First-principles data

1L WSe2 covered by amorphous Al2O3, O atom (bonded to 4 Al at 1.83 to 2.06 Å; 3.1 Å into the amorphous Al2O3 from the interface) in a stack by PBEsol ΔSCF on HSE06+D3(BJ) geometries (remark: atoms' shifts narrowly missed their lab check; one small model of the interface) -> O 1s BE shift (reference: mean peak position inside the amorphous Al2O3 film) 0.22 eV, O 1s BE shift due to initial-state effects, relative to the average BE inside the a-Al2O3 layer 0.35 eV, final-state contribution to the O 1s core-level shift relative to the mean line inside the amorphous Al2O3 -0.13 eV
amorphous In-Ga-Zn oxide (In:Ga:Zn = 5:1:6), O atom (neighbours Ga at 1.89 Å (which has 4 O), Zn at 1.90 Å (4 O), In at 2.17 Å (4 O), In at 2.36 Å (6 O); 2.44 Å from the defect) at interstitial H (charge -1; as H on metal; nearest metals Zn at 1.9 Å, In at 2.0 Å, In at 2.2 Å, Zn at 3.2 Å and Ga at 3.3 Å) by r2SCAN ΔSCF (remark: not checked against measurements; a learned potential made the glass; usually not the lowest form at this charge; without the cell's charged background, about 0.2 eV higher per unit of positive charge) -> O 1s XPS binding energy shift vs. the mean over O atoms in the defect-free film 0.65 eV
amorphous ternary oxide containing indium and zinc in a mole ratio of 1 to 1, O atom (neighbours Zn at 1.90 Å (which has 4 O), Zn at 1.99 Å (4 O), Zn at 2.01 Å (4 O), Zn at 2.05 Å (4 O); 2.31 Å from the defect) at interstitial H (charge -1; as H on metal; nearest metals Zn at 1.8 Å, In at 1.9 Å, Zn at 2.0 Å, Zn at 3.0 Å and In at 3.1 Å) by HSE06 ΔSCF on r2SCAN geometries (remark: not checked against measurements; a learned potential made the glass; it may ionize in a larger cell; usually not the lowest form at this charge; without the cell's charged background, about 0.2 eV higher per unit of positive charge) -> O 1s XPS binding energy shift vs. the mean over O atoms in the defect-free film -0.32 eV
amorphous ternary oxide containing indium and zinc in a mole ratio of 2 to 1, O atom (of a hydroxyl; neighbours In at 2.13 Å (which has 6 O), In at 2.22 Å (6 O); H at 0.991 Å; 0.99 Å from the defect) at interstitial H (charge -1; as a hydroxyl; nearest metals In at 2.6 Å, Zn at 2.7 Å, In at 2.7 Å, In at 2.7 Å and Zn at 2.8 Å) by r2SCAN ΔSCF (remark: a learned potential made the glass; it may ionize in a larger cell; metals trap two of the electrons, and in HSE06 such forms are almost never as stable as charge +1; without the cell's charged background, about 0.2 eV higher per unit of positive charge) -> O 1s XPS binding energy shift vs. the mean over O atoms in the defect-free film 0.58 eV
silicon (100) surface in the 2×1 reconstruction with one hydrogen atom bonded to each dimer atom, O atom (in C11H21O2; bonded to H and C; donating an H bond to O) of reacted 2,2,6,6-tetramethyl-3,5-heptanedione (enol) (turned into C11H21O2 (with H from the slab, on Si)), coverage 0.42 per nm² by HSE06 ΔSCF on r2SCAN+rVV10 geometries (remark: not checked against measurements; other products may be lower) -> core-level O 1s binding-energy shift (relative to O bonded to H and C in gaseous Hthd) -1.07 eV
amorphous InGaZnO_x (In/Ga/Zn molar ratio 1/3/6), O atom (neighbours Zn at 1.96 Å (which has 4 O), In at 2.05 Å (5 O), Zn at 2.09 Å (5 O), Zn at 2.27 Å (4 O); 2.55 Å from the defect) at interstitial H (charge -1; as H on metal; nearest metals Zn at 1.6 Å, Zn at 1.7 Å, Ga at 2.3 Å, Zn at 2.8 Å and In at 3.1 Å) by r2SCAN ΔSCF (remark: not checked against measurements; a learned potential made the glass; usually not the lowest form at this charge; without the cell's charged background, about 0.2 eV higher per unit of positive charge) -> O 1s XPS binding energy shift vs. the mean over O atoms in the defect-free film -0.32 eV
In2O3 in the amorphous phase, O atom (of a hydroxyl; neighbours In at 2.25 Å (which has 5 O), In at 2.30 Å (6 O), In at 2.35 Å (6 O); H at 0.996 Å; 1.0 Å from the defect) at interstitial H (charge +1; as a hydroxyl; nearest metals In at 2.6 Å, In at 2.6 Å, In at 2.9 Å, In at 3.0 Å and In at 3.2 Å) by LAK ΔSCF on r2SCAN geometries (remark: a learned potential made the glass; without the cell's charged background, about 0.2 eV higher per unit of positive charge) -> O 1s XPS binding energy shift vs. the mean over O atoms in the defect-free film 1.60 eV
amorphous HfO2 with 6.7 OH per nm², O atom (bonded to C, and to 2 Hf of the surface) of intact adsorbed butanal, coverage 0.84 per nm² by r2SCAN ΔSCF on r2SCAN+rVV10 geometries (remark: not checked against measurements; one small patch, and a learned potential made the glass; a bond of the surface opens) -> core-level O 1s binding-energy shift (relative to O bonded to C in gaseous butanal) -2.31 eV, initial-state part of the O 1s shift (relative to O bonded to C in gaseous butanal) -0.26 eV, final-state (screening) part of the O 1s shift (relative to O bonded to C in gaseous butanal) -2.05 eV
non-crystalline InGaZnO4 formed by cooling at 270 kelvin per picosecond, O atom (neighbours In at 2.03 Å (which has 5 O), In at 2.15 Å (5 O), In at 2.28 Å (6 O)), defect-free, quenched sample 8 by r2SCAN ΔSCF (remark: not checked against measurements; a learned potential made the glass) -> O 1s XPS binding energy shift vs. the mean over O atoms in the defect-free film -0.20 eV
alpha-quartz SiO2 (P3_221), defect pair of Si-site Ge and Si-site P (GeSi–PSi), charge +1, atom: O with 1 P at 1.53 Å and 1 Ge at 1.80 Å, 1.5 Å from the defect by HSE06 ΔSCF on r2SCAN geometries (remark: such values missed their lab check) -> O 1s core-level shift relative to the perfect crystal 2.20 eV
amorphous InGaZnO_x (In/Ga/Zn molar ratio 3/1/1), O atom (neighbours In at 2.09 Å (which has 5 O), In at 2.17 Å (5 O), In at 2.19 Å (5 O); 2.44 Å from the defect) at an O vacancy (charge +2; the missing O was bonded to 4 In; nearest metals In at 2.3 Å, In at 2.4 Å, In at 2.5 Å, In at 2.6 Å and In at 3.6 Å) by LAK ΔSCF on r2SCAN geometries (remark: not checked against measurements; a learned potential made the glass; without the cell's charged background, about 0.2 eV higher per unit of positive charge) -> O 1s XPS binding energy shift vs. the mean over O atoms in the defect-free film 0.26 eV
Al2O3 on Al0.25Ga0.75N(0001), O atom (bonded to 3 Al at 1.80 to 1.89 Å; 2.6 Å from the defect's centre; 1.2 Å into the amorphous Al2O3 from the interface at the N face (000-1) of Al0.25Ga0.75N) at an O vacancy (charge +2; 2.9 Å into the amorphous Al2O3 from the interface at the N face (000-1) of Al0.25Ga0.75N) in a stack by r2SCAN ΔSCF on HSE06 geometries (remark: atoms' shifts narrowly missed their lab check; one small model of the interface; the glass has partly ordered; includes a wider rearrangement of the stack; atoms move off their sites) -> O 1s BE shift vs. the same atom without the defect 0.89 eV
amorphous ternary oxide containing indium and gallium in a mole ratio of 1 to 1, O atom (neighbours Ga at 1.85 Å (which has 6 O), Ga at 1.96 Å (5 O), In at 2.01 Å (5 O); 2.88 Å from the defect) at an O vacancy holding one H (charge -1; as H on metal; the missing O was bonded to 1 In and 2 Ga; nearest metals Ga at 1.9 Å, Ga at 2.1 Å, In at 2.2 Å, In at 3.5 Å and Ga at 3.7 Å) by r2SCAN ΔSCF (remark: not checked against measurements; a learned potential made the glass; metals trap two of the electrons, and in HSE06 such forms are almost never as stable as charge +1; without the cell's charged background, about 0.2 eV higher per unit of positive charge) -> O 1s XPS binding energy shift vs. the mean over O atoms in the defect-free film -0.36 eV
amorphous InGaZnO_x (In/Ga/Zn molar ratio 2/1/1), O atom (of a hydroxyl; neighbours Ga at 2.03 Å (which has 5 O), In at 2.30 Å (4 O); H at 0.980 Å; 0.98 Å from the defect) at interstitial H (charge -1; as a hydroxyl; nearest metals Ga at 2.4 Å, Ga at 2.7 Å, In at 2.7 Å, Ga at 2.8 Å and Ga at 3.1 Å) by r2SCAN ΔSCF (remark: a learned potential made the glass; the structure isn't a minimum in HSE06; it may ionize in a larger cell; metals trap two of the electrons, and in HSE06 such forms are almost never as stable as charge +1; without the cell's charged background, about 0.2 eV higher per unit of positive charge) -> O 1s XPS binding energy shift vs. the mean over O atoms in the defect-free film 1.14 eV
amorphous InGaZnO_x (In/Ga/Zn molar ratio 1/2/1), O atom (neighbours Zn at 1.91 Å (which has 4 O), Zn at 1.92 Å (4 O), In at 2.19 Å (4 O), Zn at 2.25 Å (4 O); 2.25 Å from the defect) at an O vacancy holding one H (charge +1; as H on metal; the missing O was bonded to 1 In, 1 Ga and 1 Zn; nearest metals Ga at 1.8 Å, In at 2.1 Å, Zn at 2.5 Å, Ga at 2.8 Å and Zn at 3.4 Å) by HSE06 ΔSCF on r2SCAN geometries (remark: not checked against measurements; a learned potential made the glass; without the cell's charged background, about 0.2 eV higher per unit of positive charge) -> O 1s XPS binding energy shift vs. the mean over O atoms in the defect-free film -0.14 eV
amorphous In3GaZn2O8 with an amorphous HfO2 overlayer, O atom (bonded to 3 Hf at 2.04 to 2.15 Å; 4.3 Å into the amorphous HfO2 from the interface) in a stack by r2SCAN ΔSCF on HSE06 geometries (remark: atoms' shifts narrowly missed their lab check; one small model of the interface; includes this model's interface dipole) -> O 1s BE shift (reference: mean peak position inside the amorphous In3GaZn2O8 film) -0.05 eV
orthorhombic-phase (100) Hf0.5Zr0.5O2 on top of a-SiO2, O atom (bonded to 1 H at 0.96 Å, 1 Si at 1.67 Å and 1 Zr at 2.32 Å; bonded to the added H; 0.9 Å into the amorphous SiO2 from the interface) at interstitial H (charge +1; 1.4 Å into the amorphous SiO2 from the interface) in a stack by HSE06 ΔSCF (remark: atoms' shifts narrowly missed their lab check; one small model of the interface; the alloy is an ordered stand-in; includes this model's interface dipole) -> core-level O 1s binding-energy shift (relative to the mean line inside the orthorhombic Hf0.5Zr0.5O2 without the defect) 2.97 eV
nitrided SiO2 on Si0.75Ge0.25(110) strained to Si, O atom (bonded to 2 Si at 1.59 to 1.60 Å with an angle of 147°; 5.8 Å into the amorphous SiO2 from the interface) in a stack by PBEsol ΔSCF on HSE06 geometries (remark: atoms' shifts narrowly missed their lab check; one small model of the interface) -> O 1s BE shift (reference: mean peak position inside the amorphous SiO2 film) -0.05 eV, O 1s BE shift due to initial-state effects, relative to the average BE inside the a-SiO2 layer -0.24 eV, final-state contribution to the O 1s core-level shift relative to the mean line inside the amorphous SiO2 0.19 eV
bare Cu(111), O atom (bonded to 3 Cu of the surface) of reacted O3 (split into O2 (on Cu) and O (on Cu)), coverage 1.14 per nm² by r2SCAN ΔSCF on r2SCAN+rVV10 geometries (remark: not checked against measurements; other products may be lower) -> ΔBE(O 1s) relative to O-bonded O in O3 gas, after adding the adsorbate-free surface work function Φ -8.24 eV, O 1s XPS shift, initial-state part (ref. O bonded to O in O3 gas, Φ of adsorbate-free surface added) -3.06 eV, final-state contribution ΔE_final to the O 1s BE shift from O bonded to a neighboring O in gaseous O3 (vacuum-referenced by adding the adsorbate-free surface's work function) -5.18 eV
alpha-Al2O3 (R-3c), Bi on Al's site, charge -2, atom: O with 3 Al at 1.81 to 1.91 Å, 1 Bi at 2.15 Å and 1 O at 2.28 Å, 2.2 Å from the defect by PBEsol ΔSCF on r2SCAN geometries (remark: such values missed their lab check) -> O 1s core-level shift relative to the perfect crystal -1.43 eV
rutile SnO2 (P4_2/mnm), Sn-site Ga (GaSn), charge -1, atom: O with 1 Ga at 2.01 Å and 2 Sn at 2.03 to 2.05 Å, 2.0 Å from the defect by HSE06 ΔSCF on r2SCAN geometries (remark: such values missed their lab check) -> O 1s core-level shift relative to the perfect crystal -0.77 eV
overlayer of HfO2 on (001)-oriented InAs terminated by indium atoms, O atom (bonded to 2 Hf at 1.95 to 1.96 Å with an angle of 132°; 1.3 Å into the amorphous HfO2 from the interface) in a stack by HSE06 ΔSCF (remark: atoms' shifts narrowly missed their lab check; one small model of the interface) -> O 1s BE shift (reference: mean peak position inside the amorphous HfO2 film) -0.61 eV
HfSiO4/Si(001), O atom (bonded to 2 Si at 1.64 Å with an angle of 143°; 4.1 Å from the defect's centre; 0.1 Å into the Si from the interface) at a Si dangling bond (backed by three Si) (charge -1; 0.2 Å into the Si from the interface) in a stack by PBEsol ΔSCF on HSE06 geometries (remark: atoms' shifts narrowly missed their lab check; one small model of the interface; includes this model's interface dipole) -> O 1s binding energy shift relative to the average inside the defect-free amorphous HfSiO4 -0.66 eV, initial-state part of ΔE_B(O 1s) w.r.t. the mean E_B of interior sites in amorphous HfSiO4 with the defect absent -0.14 eV, O 1s final-state shift, referenced to the mean peak position in the interior of the pristine amorphous HfSiO4 -0.52 eV
TiN(111) slab capped by a complete O plane in place of the next N plane, with one O–H bond per three capping O atoms, O atom (bonded to 3 Ti of the surface) of reacted OH (split into O (on Ti) and H2O (with OH from the slab, with no bond to the surface)), coverage 1.08 per nm² by r2SCAN ΔSCF on r2SCAN+rVV10 geometries (remark: not checked against measurements; an idealized termination; other products may be lower) -> ΔBE(O 1s) vs. O bonded to 2 H in gas-phase H2O, after adding the work function Φ of the adsorbate-free surface -6.34 eV, initial-state (IS) shift of the O 1s core-electron binding energy from that of O attached to 2 H in gaseous H2O, corrected by adding the adsorbate-free surface's work function -0.62 eV, core-hole screening part of ΔE_B(O 1s) relative to O coordinated by 2 H in H2O(g), with the adsorbate-free work function Φ added -5.72 eV
monoclinic ZrO2 (P2_1/c), Zr-site Pt (PtZr), charge -2, atom: O with 1 Pt at 2.05 Å and 3 Zr at 2.15 to 2.23 Å, 2.1 Å from the defect by PBEsol ΔSCF on r2SCAN geometries (remark: such values missed their lab check) -> O 1s binding energy shift with respect to the corresponding site in the pristine bulk 0.12 eV, O 1s BE shift referenced to the mean over O sites in the pristine host 0.35 eV
amorphous Al2O3 sandwiched between TaN(001) electrodes with 4.8 additional O atoms/nm², O atom (bonded to 4 Al at 1.82 to 1.96 Å; 4.3 Å into the amorphous Al2O3 from the electrode's outer plane) in a stack by LAK ΔSCF on r2SCAN geometries (remark: atoms' shifts narrowly missed their lab check; one small model of the interface; the stack has a lower, rebuilt form; the shift's zero is unsure by a few tenths of an eV) -> O 1s binding energy shift relative to the average in amorphous Al2O3 at 3 to 5.5 Å from the metal -0.11 eV
amorphous ternary oxide containing indium and zinc in a mole ratio of 1 to 3, O atom (of a hydroxyl; neighbours Zn at 2.08 Å (which has 4 O), Zn at 2.09 Å (4 O), In at 2.32 Å (5 O); H at 0.974 Å; 0.97 Å from the defect) at an O vacancy holding two H (charge +2; as one H on metal and a hydroxyl; the missing O was bonded to 3 In and 1 Zn; nearest metals Zn at 2.1 Å, In at 2.1 Å, In at 2.2 Å, In at 2.7 Å and Zn at 2.8 Å) by r2SCAN ΔSCF (remark: a learned potential made the glass; without the cell's charged background, about 0.2 eV higher per unit of positive charge) -> O 1s XPS binding energy shift vs. the mean over O atoms in the defect-free film 1.56 eV
SiO2/Si(001), O atom (bonded to 2 Si at 1.61 to 1.62 Å with an angle of 131°; 3.4 Å from the defect's centre; 1.4 Å into the amorphous SiO2 from the interface) at a Si dangling bond (backed by three Si, a model of the Pb1 centre) (charge 0; spin moment 1 μB; 0.7 Å into the Si from the interface) in a stack by r2SCAN ΔSCF on HSE06 geometries (remark: atoms' shifts narrowly missed their lab check; one small model of the interface; the mean of any spin-split line) -> O 1s BE shift vs. the same atom without the defect -0.03 eV
amorphous InGaZnO_x (In/Ga/Zn molar ratio 3/1/2), O atom (neighbours Ga at 1.88 Å (which has 4 O), Zn at 1.94 Å (4 O), Ga at 2.07 Å (5 O)), defect-free, quenched sample 4 by LAK ΔSCF on r2SCAN geometries (remark: not checked against measurements; a learned potential made the glass) -> O 1s XPS binding energy shift vs. the mean over O atoms in the defect-free film 0.00 eV
amorphous InGaZnO_x (In/Ga/Zn molar ratio 2/1/2), O atom (of a hydroxyl; neighbours Zn at 1.90 Å (which has 4 O), In at 2.10 Å (6 O); H at 1.011 Å; 1.01 Å from the defect) at interstitial H (charge -1; as a hydroxyl; nearest metals Zn at 2.3 Å, Zn at 2.4 Å, In at 2.5 Å, In at 2.7 Å and In at 3.3 Å) by HSE06 ΔSCF on r2SCAN geometries (remark: a learned potential made the glass; metals trap two of the electrons, and in HSE06 such forms are almost never as stable as charge +1; includes a lasting rearrangement of the glass; without the cell's charged background, about 0.2 eV higher per unit of positive charge) -> O 1s XPS binding energy shift vs. the mean over O atoms in the defect-free film 0.32 eV
Al2O3/In0.5Ga0.5As(001) stack (cation-terminated substrate), O atom (bonded to 4 Al at 1.80 to 2.08 Å; 4.2 Å from the defect's centre; 4.2 Å into the amorphous Al2O3 from the interface) at an O vacancy (charge +2; 3.3 Å into the amorphous Al2O3 from the interface) in a stack by HSE06 ΔSCF (remark: atoms' shifts narrowly missed their lab check; one small model of the interface; the alloy is an ordered stand-in) -> O 1s BE shift vs. the same atom without the defect 1.55 eV
amorphous InGaZnO_x (In/Ga/Zn molar ratio 5/1/3), O atom (of a hydroxyl; neighbours Ga at 1.90 Å (which has 4 O), Zn at 1.99 Å (4 O); H at 0.966 Å; 0.97 Å from the defect) at interstitial H (charge +1; as a hydroxyl; nearest metals Ga at 2.4 Å, Zn at 2.5 Å, Zn at 2.6 Å, Zn at 3.1 Å and Ga at 3.2 Å) by r2SCAN ΔSCF (remark: a learned potential made the glass; includes a lasting rearrangement of the glass; without the cell's charged background, about 0.2 eV higher per unit of positive charge) -> O 1s XPS binding energy shift vs. the mean over O atoms in the defect-free film 1.95 eV